{"compound": "a layer of atomic N on the Ni/Si-terminated NiSi(111) surface", "system": "axes b < a < c, 5.2 N atoms/nm²", "method": "BEEF-vdW on rescaled rev-vdW-DF2 geometries", "remark": "the same calculation in rev-vdW-DF2 missed its lab check on pure metals; the layer reconstructs the surface, and other reconstructions may be lower", "mean adsorption energy per N atom (N taken from gaseous NH3 minus 3/2 H2, negative if exothermic) [eV]": 0.16}